First-principles data

crystal  method  remark  total net Bader charge summed over the adsorbate atoms [e]  Δφ on adsorption at 1.0 nm² per adsorbate [eV]  highest harmonic wavenumber of the adsorbate [cm^-1]
Ni(CH3C(CH2)CH3)Cl adsorbed on Al-terminated NiAl(100)  rev-vdW-DF2  a bond is so stretched that an adsorbate may be little more than its pieces  -3.13  0.08  2963